Simulation summary

Q: What does r2SCAN meta-GGA give for the (100) surface of CaPdTe (F-43m)?
A: The r2SCAN E_ads(H2, molecular) is -0.32 eV.

Task: estimate the r2SCAN+rVV10 result for Cs4Te3Se (Cmmm, #65).
Answer: calculated density 4.86 g/cc, energy relative to the most stable decomposition products 29 meV atom⁻¹ and E_coh per atom 2.76 eV atom⁻¹

Task: estimate the r2SCAN meta-GGA result for MnNi8Zn3N3 (Pmmm, #47).
Answer: volume 10.5 A^3/atom

Q: What does r2SCAN+rVV10 give for Ba6AgS5 (C2/m)?
A: The shear modulus G is 20 GPa and the E-modulus is 52 GPa.

Task: estimate the r2SCAN meta-GGA result for a (102)-oriented cobalt diantimonide surface (P21/c, #14).
Answer: surface energy σ 0.74 J/m2

Q: What does r2SCAN meta-GGA give for SrPd2Si2 (I4/mmm, #139)?
A: The volume is 18.5 A^3/atom.

Task: estimate the r2SCAN meta-GGA result for RbHf9N10 (P63/mmc, #194).
Answer: shear modulus G 136 GPa and E-modulus 336 GPa

Task: estimate the HSE06 hybrid DFT result for Sb2Si2O7 (C2/m, #12).
Answer: calculated bandgap energy 3.34 eV

Q: What does HSE06 hybrid DFT give for magnesium selenide (Pa-3, #205)?
A: The calculated direct band gap is 2.70 eV and the calculated band-gap energy (incl. SOC) is 2.58 eV.
As measured, MgSe (zinc blende, F-43m) has a band gap of 4.05 eV (300 K).

Task: estimate the r2SCAN meta-GGA result for Nb5GaGe3 (P63/mcm, #193).
Answer: bulk modulus B 182 GPa

Task: estimate the r2SCAN+U+rVV10 result for CuS2O7 (C2/c, #15).
Answer: volume 12.4 A^3/atom

Q: What does HSE06 hybrid DFT give for K2CdGeO4 (Pc)?
A: The volume is 17.5 A^3/atom.